orthorhombic InAlSbAs [No. 25] by DFT-PBE -> bulk modulus B0 48 GPa
wurtzite CdSe by DFT-PBE -> bulk modulus B0 45 GPa [observed: bulk modulus = 55 GPa]